PET-MAD-S 1.6 (machine-learned potential) run on V3Cu2 (space group I4/mmm), at 3 GPa finished: average volume per atom = 12.3 Å3/atom
HSE06 hybrid DFT run on AuCrS2 (space group R-3m), +2% biaxial strain in the (10-10) plane finished: computed E_gap = 1.71 eV
HISS run on F4Tl2V (space group I4/mmm, tetragonal), +2.4% (001) biaxial strain finished: computed E_gap = 2.31 eV
DFT (PBEsol) run on BeSe (space group P42/mnm) (remark: doubtful: two programs disagree under PBEsol) finished: α_V/3 (300 K) = 6.059 ppm/K, Grüneisen parameter at 300 K = 0.702
SOGGA run on SnTi3 (space group I4/mmm, tetragonal) finished: average DOS within approximately ±0.2 eV of the Fermi level = 1.097 states/eV per atom, average Fermi velocity = 2.453 10⁵ m/s, Drude plasma energy ħω_p averaged over directions = 3.401 eV, in-plane Drude plasma frequency = 3.573 eV, orientation-averaged ρλ product = 12.67 10⁻¹⁶ Ω m², in-plane ρλ product = 12.30 10⁻¹⁶ Ω m²
r2SCAN+D3(BJ) run on GeS2Se2Sn (space group Cm, monoclinic) finished: average volume per atom = 23.0 Å3/atom
PET-OMAD-S (machine-learned potential) run on Hf3Pt4V (space group I4mm, tetragonal) (remark: doubtful: the cell and its end members may not have kept one structure) finished: ΔE_mix vs. P4/nmm HfPt and P4/nmm VPt = 33.89 meV atom⁻¹
PET-MAD-S 1.6 (machine-learned potential) run on SbSc3 (space group Pm-3n, cubic) finished: K_0 = 65 GPa
SevenNet-0 (machine-learned potential) run on MgCdMn4Te6 (space group P3m1) (remark: not the ground state) finished: VRH shear modulus G = 8.08 GPa, VRH Young's modulus = 22.56 GPa, C11 = 47.03 GPa, C12 = 30.60 GPa, C13 = 29.08 GPa, C33 = 53.64 GPa
r2SCAN+D3(BJ) run on S5SeZr3 (space group Cm, monoclinic), lattice fixed to that of Sn3S5Se finished: lowest zone-center optical phonon frequency (negative if imaginary) = 60.18 cm^-1
PET-MAD-S 1.6 (machine-learned potential) run on Zr2Cu2GeSiAs2 (space group P-4m2) finished: C44 = 65.21 GPa, Poisson's ratio ν_H in the Hill approximation = 0.246, polycrystalline P-wave velocity = 5.265 km s⁻¹, transverse wave speed c_T in a polycrystalline solid = 3.056 km s⁻¹, Debye temperature derived from elastic moduli = 396.9 K
HSE12s run on NaBiSe2 (space group R-3m) finished: computed direct band gap = 1.882 eV